Calculated properties

compound	symmetry	system	functional	remark	⁹¹Zr isotropic hyperfine coupling constant [MHz]
monoclinic ZrO<sub>2</sub>	-	Zr-site La paired with Zr-site Nb, charge -1, spin 1/2, about C1 symmetry, nucleus: Zr with 7 O at 2.06 to 2.27 Å, 3.4 Å from the atom with the most spin	DD-PBE0 on HSE06 geometries	hardly checked against measurements for such a metal; the isotropic part is numerically unsure by about 3 MHz; the isotropic part lacks core polarization	-10.9
ordered Hf<sub>0.5</sub>Zr<sub>0.5</sub>O<sub>2</sub>	Pc, no. 7	Hf-site Sr paired with an O monovacancy, polar orthorhombic phase, Hf and Zr in alternate (001) planes, charge -1, spin 1/2, on the O site with 2 Hf and 1 Zr at a mean 2.11 Å, about C1 symmetry, nucleus: Zr with 7 O at 2.04 to 2.27 Å, 3.53 Å from the atom with the most spin	DD-PBE0 on HSE06 geometries	the isotropic part is numerically unsure by about 3 MHz; the isotropic part lacks core polarization	-16.4